DFT results

When As$_2$GaIn$_4$P$_3$ (space group R3m) is calculated with PBEsol (remark: without LO-TO splitting), the top zone-centre optical mode is 347 cm-1.
When Rh2ZnIn (space group P4/mmm) is calculated with AM05 (remark: without LO-TO splitting), the top zone-centre optical mode is 202 cm-1.